Simulation summary

an isolated Mg adatom on Ru(0001) was studied in RPBE (remark: the same calculation in r2SCAN+rVV10 missed its lab check on metal adatoms), where its adsorption energy from the free atom (negative if bound) equals -1.978 eV.
Co/Cu(100) (single adatom, 1.5% biaxial tensile strain) was studied in DFT-PBEsol (remark: the same calculation in r2SCAN+rVV10 missed its lab check on metal adatoms), where its adsorption energy from the free atom (negative if bound) equals -3.748 eV.